First-principles data

We ran r2SCAN meta-GGA on Ti substituting for Si at the Σ11 (113)[1-10] symmetric tilt grain boundary in fluorite NiSi2 (substituting for Si 3.1 Å from the boundary plane, one solute atom per 0.72 nm²) (remark: not checked against measurements) and found that its solute segregation energy, referenced to a substitutional site in bulk NiSi2 (negative values favour segregation) is 0.56 eV.